First-principles data

formula, functional, remark, thermochemical threshold energy at 0 K [eV]
gas-phase DEA reaction TiClI + e⁻ → TiI⁻ + Cl, r²SCAN-D4//ωB97X-D3(BJ), not checked against measurements, 3.96
gas-phase dissociative ionization e⁻ + TiCp2 → TiCp⁺ + Cp + 2 e⁻, PBE0-D3(BJ)//ωB97X-D3(BJ), not checked against measurements, 10.23
gas-phase dissociative electron attachment e⁻ + Mg(iPr)Cl → MgCl + iPr⁻, ωB97M-V//ωB97X-D3(BJ), not checked against measurements, 2.53
gas-phase ion-pair formation e⁻ + Si(OEt)3 → Si(OEt)2⁻ + OEt⁺ (rearranged) + e⁻, B2GP-PLYP-D3(BJ)//ωB97X-D3(BJ), not checked against measurements, 9.41